{"compound": "amorphous indium gallium zinc oxide (In:Ga:Zn = 2:1:1 in atomic ratio) with interstitial hydrogen", "system": "site mean", "method": "HSE06 (relaxed in HSE06)", "remark": "a learned potential made the glass; not checked against measurements; only 8 of 32 sites gave a value; in r2SCAN it would probably ionise first at some sites; a larger cell would probably lower r2SCAN's barrier at most sites", "lowest single-hop barrier from metal-bound H to hydroxyl, charge state -1 [eV]": 1.15}